{"formula": "cubic ruthenium monosilicide", "sg": "Pm-3m", "case": "C bound to the Si vacancy", "xc": "PBEsol on rescaled r2SCAN geometries", "remark": "not checked against measurements", "log10 of the vacancy concentration per host atom required to trap 50% of the C at 100 °C": -14.1, "log10 of the vacancy concentration per host atom required to trap 50% of the C at 400 °C": -8.1, "log10 of the vacancy concentration per host atom required to trap 50% of the C at 800 °C": -5.3}